At the r²SCAN level, Zr6ON (space group R32) shows a total magnetic moment per atom of 0.0 μB/atom.
At the r2SCAN+rVV10 level, CaAg2Bi2 (space group Cmcm) shows a total magnetic moment per atom of 0.0 μB/atom.
According to r²SCAN, ZrPbF6 (space group Cmme) has a total magnetic moment per atom of 0.0 μB/atom.
According to r²SCAN, SnCdCu2Te2Se2 (space group Fmm2) has a total magnetic moment per atom of 0.0 μB/atom.
According to r²SCAN, Zr3CBi (space group Pnma) has a total magnetic moment per atom of 0.0 μB/atom.
At the r²SCAN level, In2AuNa (space group Cmcm) shows a total magnetic moment per atom of 0.0 μB/atom.
At the HSE06 level, Nb4In3Bi8PO28 (space group P2/m) shows a total magnetic moment per atom of 0.0 μB/atom.
At the r2SCAN+rVV10 level, RhIn36Te17Se18 (space group P3m1) shows a total magnetic moment per atom of 0.0 μB/atom.
At the r²SCAN level, Pt2Pd2Sr2P3 (space group I-4m2) shows a total magnetic moment per atom of 0.0 μB/atom.
According to r2SCANh, SnCu16Ca7S16 (space group P-3m1) has a total magnetic moment per atom of 0.0 μB/atom.
According to r2SCAN+rVV10, Sn2HgAs2 (space group R-3m) has a total magnetic moment per atom of 0.0 μB/atom.
According to r²SCAN, V64LiSi31C32 (space group P-6m2) has a total magnetic moment per atom of 0.0 μB/atom.